Simulation summary

| Compound | Space group | Functional | Mean linear thermal expansivity at 300 K calculated with a machine-learned force field (MLFF) [ppm/°C] | Average linear CTE (300–1000 K, MLIP) [ppm/°C] | Grüneisen parameter γ at 300 K (MLIP) | Thermal pressure coefficient at 300 K from a machine-learning potential [MPa/K] | a-axis CTE at 300 K (MLIP) [ppm/°C] | MLIP-predicted axial thermal expansion coefficient αb at 300 K [ppm/°C] |
|---|---|---|---|---|---|---|---|---|
| Ti₂PdCu₂ | #129 | a learned potential, quasi-harmonic to first order, on a structure that the potential relaxed and DFT didn't | 10.2 | 10.7 | 1.67 | 4.53 | 9.9 | 9.9 |